Computed values

## tetragonal YNbO4 (I41/a)
SevenNet-0 (machine-learned potential) results
formation energy: -3.13 eV atom⁻¹

## tetragonal Co8 Ta1 (I4/mmm, no. 139), (101) surface, 9.6 Å film
EAM (force field) results
surface energy per unit area: 2.23 J/m^2

## tetragonal Cd1 Mg1 O4 Zn2 (P4̄2m, no. 111), neutral Zn-site vacancy (VZn), 32-atom cell, from the pure elements
HSE06 results
remark: doubtful: it includes the strain energy of another functional's geometry
energy of formation: 6.95 eV

## Hf3AuCu2Zn3 (P-62m)
PBEsol results
density of states within about 0.2 eV of the Fermi energy: 0.646 states/eV per atom
Voigt–Reuss–Hill shear modulus: 46.77 GPa
Hill-averaged Young's modulus: 126.5 GPa
elastic stiffness c11: 222.4 GPa
elastic stiffness c12: 86.55 GPa
elastic stiffness c13: 135.9 GPa

## monoclinic Cu2 S3 Zr1 (C2/m, no. 12), (001) surface, 6.4 Å film
PBEsol results
VBM depth below vacuum: 4.52 eV

## gamma-TiAl, Ag replacing Al (AgAl), 1 in 16
r2SCAN results
unit cell dimension a: 2.807 Å
unit cell dimension c: 4.083 Å
mean dopant-site bond length (CN = 12): 2.861 Å
relative change in volume per atom: 0.225 %

## hexagonal In3 La3 Ni1 Pt2 (P6̄2m, no. 189)
r2SCAN+rVV10 results
formation energy: -0.92 eV atom⁻¹

## Cu3In (I4/mmm), (100) surface, 7.6 Å film
r2SCAN results
remark: doubtful
density of states within about 0.2 eV of the Fermi energy: 0.312 states/eV per atom